MS2 run on SnPt2S4Se2 [#156] (remark: doubtful: it includes the strain energy of another functional's geometry) finished: energy of formation = -0.36 eV per atom
r²SCAN+rVV10 run on Pb3CdSSe3 [#44] finished: hole mass (harmonic mean over directions) = 0.234 m_e
SevenNet-l3i5 (machine-learned potential) run on Mo3Al4 [I4/mmm] finished: bulk modulus = 151 GPa
DFT (PBEsol) run on TiAgAl3 [#156], pressure: 15 GPa finished: volume = 15.7 Å³ per atom
DFT-LDA run on TaSnPtS6 [#156] finished: computed band gap = 0.00 eV
HSE06 hybrid DFT run on CoIn2 [#225] (remark: doubtful: a missing or small moment may come from starting with too little spin, or none) finished: bulk modulus = 96 GPa
HSE12s run on C54 TiSi2 [Fddd] finished: density of states within about 0.2 eV of the Fermi level = 0.278 states/eV per atom
HSE03 run on LiVPO5 [#12] finished: largest spin moment on one atom = 1.021 μB
HSE06+BSE run on BTe [#42], sheared by +3.38% between the [010] and [100] axes (remark: doubtful: the k-points may have missed a band edge, or a crossing of bands) finished: binding energy of the lowest direct exciton = 0.288 eV
AM05 run on Mn2Mo3Pt2Ni3 [#123], same cell size and shape as Mn2Fe3Pt2Ni3 finished: density of states within about 0.2 eV of the Fermi level = 1.017 states/eV per atom, spin polarisation near the Fermi level = -8.47 %, largest spin moment on one atom = 2.785 μB
r2SCAN meta-GGA run on Co7PtNi2 [#156] finished: volume = 11.3 Å³ per atom
r2SCAN meta-GGA run on RuIrO4 [Cmmm], +3% uniaxial strain along [010] finished: density of states within about 0.2 eV of the Fermi level = 0.460 states/eV per atom, uniaxial stress, positive in tension = 12.15 GPa
r2SCAN meta-GGA run on Cd3HgSSe3 [#156] finished: hole mass (harmonic mean over directions) = 0.187 m_e, shear modulus (Hill average) = 14.78 GPa, Young's modulus (Hill average) = 40.57 GPa, elastic constant C11 = 73.98 GPa, elastic constant C12 = 45.64 GPa
DFT (PBEsol) run on Ta3Ni [#65], pressure: 8 GPa finished: computed band gap = 0.00 eV
AM05 run on AgAl2S4 [#111] finished: energy of formation = -0.63 eV per atom
MVS run on S [#92], pressure: 4 GPa (remark: doubtful) finished: density of states within about 0.2 eV of the Fermi level = 0.436 states/eV per atom